Computed values

a-SiO₂ with an OH site density of 4.1 sites/nm², reaction O-H* + WCl5 → O-WCl4* + HCl at a full inhibitor layer of bis(dimethylamino)dimethylsilane (bound by SiMe2(NMe2)2 + H* → SiC4H12N* + C2H7N; 2.1 per nm²), less one molecule per cell,, 1.45 nm² cell, gas at 10 Pa by transition-state theory on HSE06-D3(BJ)//r2SCAN+rVV10 (remark: not checked against measurements; one patch of a glass that a learned potential made; the reference layer relaxed to a lower form; the slab has a lower form; with estimated vibrations) => Arrhenius Ea of the reaction from the adsorbed state at 400 °C 0.99 eV, log k (base 10, k in s⁻¹) for the surface reaction from the adsorbed state at 400 °C 5.8, log10 kr (reverse reaction, kr in s⁻¹) at 400 °C 8.7, log10 of the reaction probability at 400 °C -4.7